When trigonal Fe2Mn3Pt (P-3m1, #164) ((0001)-plane biaxial strain: -2.4%) is calculated with PBEsol, the lattice constant a is 3.977 Å, the lattice constant c is 5.126 Å, the density is 11.15 g/cm³, the mean distance to the nearest neighbour is 2.427 Å, the shortest distance from Pt to its first shell of neighbours is 2.502 Å and the longest distance from Pt to its first shell of neighbours is 2.563 Å. We ran LDA on monoclinic C6H18SSi2 (C2/c, #15) (at 8 GPa) and found that its calculated smallest direct gap is 4.656 eV. We ran r²SCAN on trigonal CaYCu2Sn2 (P-3m1, #164) and found that its lattice constant a is 4.524 Å, its lattice constant c is 7.603 Å, its density is 6.080 g/cm³ and its mean distance to the nearest neighbour is 2.808 Å. When rhombohedral CsScS2 (R-3m, #166) is calculated with LAK, the electron effective mass is 0.55 electron masses.